Simulation summary

DFT (LDA) gives InAlN2 in P3m1 (remark: doubtful) a static dielectric constant of 10.5.